First-principles data

DFT-PBEsol gives Mn6BSi2 in P-62m (AFM stacking of FM (0001) layers) a R at 589 nm of 62.03 %, an index of refraction n for 589 nm light of 2.941, an optical constant k at λ = 589 nm of 3.931, an index of refraction n for 193 nm light of 2.109 and an optical constant k at λ = 193 nm of 2.058.
DFT (r2SCAN) gives HfTaGaC in P-3m1 a R at 589 nm of 46.90 %, an index of refraction n for 589 nm light of 3.370, an optical constant k at λ = 589 nm of 2.508, an index of refraction n for 193 nm light of 1.987 and an optical constant k at λ = 193 nm of 2.020.
HSE06+BSE gives MgZnSiO4 in Cm a R at 589 nm of 9.016 % and an index of refraction n for 589 nm light of 1.858.
DFT (r2SCAN) predicts that Ta3W2Mo3 in Pmmm has a R at 589 nm of 54.44 % and an index of refraction n for 193 nm light of 1.343.
DFT (r2SCAN) gives Sc2Ti3N4 in P-3m1 a R at 589 nm of 32.88 %, an index of refraction n for 589 nm light of 2.141, an optical constant k at λ = 589 nm of 1.701, an index of refraction n for 193 nm light of 2.090 and an optical constant k at λ = 193 nm of 1.653.
DFT-PBEsol gives Co3PO8 in R-3m (at 20 GPa) a R at 589 nm of 31.11 %, an index of refraction n for 589 nm light of 3.186, an optical constant k at λ = 589 nm of 0.989, an index of refraction n for 193 nm light of 1.241 and an optical constant k at λ = 193 nm of 1.372.
N12-SX predicts that B4NPAs2 in P-4m2 has a R at 589 nm of 25.21 %, an index of refraction n for 589 nm light of 3.013, an optical constant k at λ = 589 nm of 0.096, an index of refraction n for 193 nm light of 4.221 and an optical constant k at λ = 193 nm of 1.408.
TASK gives VAg8 in I4/mmm a R at 589 nm of 76.38 %, an index of refraction n for 589 nm light of 1.597, an optical constant k at λ = 589 nm of 4.506, an index of refraction n for 193 nm light of 1.026 and an optical constant k at λ = 193 nm of 1.519.
HSE06+BSE gives YbFCl in P4/nmm a R at 589 nm of 9.328 % and an index of refraction n for 589 nm light of 1.879.
DFT-PBEsol predicts that Pd9InSn2 in P4/mmm has a R at 589 nm of 69.76 %, an index of refraction n for 589 nm light of 2.863, an optical constant k at λ = 589 nm of 4.790 and an optical constant k at λ = 193 nm of 1.655.
DFT-PBEsol gives Au6Al in R-3 (20 GPa) a R at 589 nm of 79.85 %, an index of refraction n for 589 nm light of 0.839, an optical constant k at λ = 589 nm of 3.643 and an optical constant k at λ = 193 nm of 1.532.
DFT (r2SCAN) gives MnCo5Al4 in P4/mmm (5 GPa) a R at 589 nm of 45.59 %, an index of refraction n for 589 nm light of 3.039, an optical constant k at λ = 589 nm of 2.455, an index of refraction n for 193 nm light of 1.966 and an optical constant k at λ = 193 nm of 1.927.